Simulation summary

compound	space group	functional	E$_{form}$ [eV atom⁻¹]	observed
Pt3Pb2Sb	Cmcm	r2SCAN+rVV10	-0.3	-
tetragonal NaGdFe$_{2}$Ti$_{4}$O$_{12}$	P4$_{2}$mc	r2SCAN+U	-3.0	-
rhombohedral CaSnO$_{3}$	R$\bar{3}$	HSE	-2.3	-
rhombohedral Ba$_{3}$Sr$_{2}$In$_{2}$Se$_{6}$	R$\bar{3}$m	r²SCAN	-1.9	-
Ca3N2	C2/m	r²SCAN	-0.9	Ca3N2 (hexagonal): formation enthalpy = -432 kJ/mol
Cu12ZnAl2GeS16	I-42m	r²SCAN	-0.5	-
PtTe3	C2/m	r2SCAN+rVV10	-0.2	-
ZrSnSi2Se6	P-31c	r2SCAN+rVV10	-0.8	-
tetragonal CuGaSi$_{2}$P$_{4}$	I$\bar{4}$	HSE	-0.4	-
tetragonal K$_{2}$Cu$_{4}$O$_{3}$	I$\bar{4}$m2	HSEsol	-0.8	-
monoclinic CuPtGe$_{2}$O$_{7}$	C2/m	r2SCAN+U	-1.3	-
tetragonal La$_{3}$Al$_{4}$O$_{7}$	I4/mmm	r²SCAN	-2.9	-
Cu21OTe16	P1	r²SCAN	-0.1	-
trigonal Co$_{3}$GeSi$_{5}$	P$\bar{3}$m1	r²SCAN	-0.3	-
hexagonal BeWN$_{2}$	P6$_{3}$mc	HSE	-0.8	-
monoclinic TlSbS$_{2}$	P2$_{1}$/c	r2SCAN+rVV10	-0.4	-